First-principles data

| Formula | Case | Method | Remark | Elastic constant C11 [GPa] | Elastic constant C12 [GPa] | Elastic constant C13 [GPa] | Elastic constant C33 [GPa] | Elastic constant C44 [GPa] |
|---|---|---|---|---|---|---|---|---|
| wurtzite GaN co-doped with Ca (4.17% of cation sites) and Ge (4.17% of cation sites) | stress-free, one quasi-random Ga44Ca2Ge2N48 cell, single domain | DFT-LDA | not checked against measurements | 343 | 135 | 104 | 375 | 89 |